DFT results

(110) cubic Sc2CoRu surface (#225) | DFT-r2SCAN | work function 3.9 eV